When Pb2CoN2 (I4/mmm) is calculated with TPSS (remark: not the ground state), the computed bandgap is 0.00 eV. We ran MACE-MPA-0 (machine-learned potential) on alpha-WSi2 (uniaxially strained by -1% along [100]) and found that its lowest zone-center optical phonon frequency (negative if imaginary) is 245.6 1/cm. We ran r²SCAN on Fe2Co3Ni3 (P4mm) and found that its DOS near E_F (about ±0.2 eV) is 0.642 states/eV per atom, its spin polarization around the Fermi energy is -55.36 % and its maximum site-projected spin moment is 3.041 Bohr magnetons. We ran BLYP on Zn6S2SeTe3 (Cm, monoclinic) (remark: doubtful: it includes the strain energy of another functional's geometry) and found that its heat of formation is -0.56 eV per atom. We ran GGA-PBE on Ge2SiN4 (P21/m, monoclinic) ((010)-plane biaxial strain: -2.4%, cell clamped out of plane) (remark: doubtful) and found that its elastic strain energy is 23.17 meV atom⁻¹. When SnSi2Ge3 (P3m1, trigonal) (uniaxially strained by -0.5% along [1-100]) is calculated with GGA-PBEsol, the ⟨ε_⊥⟩ is 0.100 %. We ran GGA-PBE on HfZr2TiO8 (Pm, monoclinic) and found that its unit-cell parameter a is 5.407 Å, its lattice constant b is 3.455 Å, its length of lattice vector c is 7.634 Å, its crystal density is 6.448 g/cc, its avg. NN distance r_NN is 2.033 Å and its angle between the a and c axes of the conventional cell is 104.2 °. When LaLuAl2O6 (R32) is calculated with HSE06, the computed bandgap is 6.58 eV. When HfSi3C4 (P3m1, trigonal) is calculated with r²SCAN (remark: doubtful: it includes the strain energy of another functional's geometry), the heat of formation is -0.22 eV per atom. We ran r²SCAN on B2 IrAl (remark: doubtful) and found that its DOS near E_F (about ±0.2 eV) is 0.232 states/eV per atom and its average v_F is 5.044 10⁵ m/s. When K2OsF5Br (I4mm, tetragonal) is calculated with SevenNet-l3i5 (machine-learned potential) (remark: without LO-TO splitting), the highest-frequency Γ mode without LO–TO splitting is 580 1/cm. We ran r²SCAN on Pt2Pd2SiGe3 (Pm, monoclinic) and found that its DOS near E_F (about ±0.2 eV) is 0.262 states/eV per atom. When ScLuF6 (P2/m, monoclinic) (at the lattice parameters of YLuF6) is calculated with r²SCAN (remark: without LO-TO splitting), the highest-frequency Γ mode without LO–TO splitting is 472 1/cm. When Pb2TiSnO6 (P4/mmm, tetragonal) is calculated with GGA-PBE (remark: doubtful), the electron effective mass is 0.76 m₀. When Al3InN4 (I4/mmm, tetragonal) is calculated with AM05 (remark: doubtful), the electron effective mass is 0.33 m₀. When a freestanding sheet of W2MoTe2SSe3 (both in-plane lattice constants changed by +1.5%) is calculated with PW91, the electron effective mass is 0.40 m₀. We ran MACE-MPA-0 (machine-learned potential) on NbAu (P4/nmm, tetragonal) and found that its lowest zone-center optical phonon frequency (negative if imaginary) is 43.56 1/cm. When TiNbCo4 (F-43m, cubic) (+1.2% isotropic strain within the (111) plane) is calculated with LDA, the DOS near E_F (about ±0.2 eV) is 1.563 states/eV per atom and the maximum site-projected spin moment is 0.000 Bohr magnetons. We ran GGA-PBEsol on Ti2HgC2 (P4mm) (-1.5% uniaxial strain along [110]) and found that its DOS near E_F (about ±0.2 eV) is 0.270 states/eV per atom. We ran r²SCAN on LiAg7 (Fm-3m) and found that its mean atomic volume is 17.0 Å3/atom. When GeSiS2Se2 (C2, monoclinic) is calculated with GGA-PBEsol, the lowest zone-center optical phonon frequency (negative if imaginary) is 55.34 1/cm. When KMnCu2F7 (C2/m) is calculated with PBE+U, the total magnetic moment per atom is 0.56 μB per atom. We ran r²SCAN on spinel ZnIn2O4 and found that its computed E_g^dir is 1.721 eV. We ran MACE-MPA-0 (machine-learned potential) on ScAs (P63/mmc) (started as NiAs type) and found that its relative energy (rocksalt phase = 0) is 107.6 meV atom⁻¹.